Simulation summary

formula & system & theory & remark & mean size of the quadrupole coupling C_Q of ¹⁷O (over all) [MHz] & mean size of the quadrupole coupling C_Q of ¹⁷O (over the 54 bonded to 3 metals) [MHz] & mean size of the quadrupole coupling C_Q of ¹⁷O (over the 40 bonded to 4 metals) [MHz] \\
\hline
underdense amorphous InGaZnO$_{4}$ of density 5.53 g/cm³ & 96 O atoms, defect-free, quenched sample 3 & LAK on r²SCAN geometries & such values missed their lab check; a learned potential made the glass & 3.66 & 4.52 & 2.50 \\